Q: What does r²SCAN give for CuAl (space group Cmcm, No. 63)?
A: The absolute value of the nuclear quadrupole coupling constant of aluminum is 2.01 MHz and the highest NQR transition frequency for Al is 0.550 MHz.

Task: estimate the r²SCAN result for ScPdGe (space group Pnma, No. 62).
Answer: absolute value of the nuclear quadrupole coupling constant of palladium 48.1 MHz, highest NQR transition frequency for Pd 13.2 MHz, EFG V_zz (Ge) 4.28 ×10²¹ V/m², germanium electric field gradient (EFG) asymmetry parameter 0.60, absolute value of the nuclear quadrupole coupling constant of germanium 20.3 MHz and highest NQR transition frequency for Ge 3.28 MHz

Q: What does r²SCAN give for Y4Cu2ZnAl (space group R-3m, No. 166)?
A: The absolute value of the nuclear quadrupole coupling constant of zinc is 3.63 MHz, the highest NQR transition frequency for Zn is 1.09 MHz, the EFG V_zz (Al) is -0.35 ×10²¹ V/m², the aluminum electric field gradient (EFG) asymmetry parameter is 0.00, the absolute value of the nuclear quadrupole coupling constant of aluminum is 1.24 MHz and the highest NQR transition frequency for Al is 0.373 MHz.

Task: estimate the r²SCAN result for CaCuZn3 (space group Cmcm).
Answer: absolute value of the nuclear quadrupole coupling constant of copper 17.4 MHz and highest NQR transition frequency for Cu 8.89 MHz